{"compound": "CdMnInCl5", "space_group": "C2/c", "method": "r²SCAN+U+rVV10", "maximum local spin magnetic moment μ_spin within a sphere [Bohr magnetons]": 4.34}
{"compound": "Br6CdKPu", "space_group": "P-31c", "method": "r²SCAN+rVV10", "magnitude of ms(Pu) with SOC [Bohr magnetons]": 4.64, "net spin moment with SOC [μB per formula unit]": 4.86}